formula	symmetry	case	theory	remark	activation energy for vacancy-mediated diffusion at equilibrium, referenced to the most stable site [eV]
W	Pm-3n, cubic	Co solute	PBEsol on r2SCAN geometries	the same calculation in r2SCAN missed its lab check on differences between solutes	6.54
Mo	Im-3m, cubic	Nb solute	RPBE on r2SCAN geometries	the same calculation in r2SCAN missed its lab check on differences between solutes	4.01
Zr	P6_3/mmc, hexagonal	Ru solute	PBEsol on r2SCAN geometries	the same calculation in r2SCAN missed its lab check on differences between solutes	2.83
Ru	P63/mmc	dissolved Li	optB86b-vdW on r2SCAN geometries	the same calculation in r2SCAN missed its lab check on differences between solutes	4.61
Cu	Fm-3m, cubic	Na solute	RPBE on r2SCAN geometries	the same calculation in r2SCAN missed its lab check on differences between solutes	1.31
Ta	Im-3m, cubic	W solute	PBEsol on r2SCAN geometries	the same calculation in r2SCAN missed its lab check on differences between solutes	4.69
Ti	P63/mmc	dissolved Cu	RPBE on r2SCAN geometries	the same calculation in r2SCAN missed its lab check on differences between solutes	2.78
Rh	Fm-3m, cubic	Li solute	PBEsol on r2SCAN geometries	the same calculation in r2SCAN missed its lab check on differences between solutes	3.94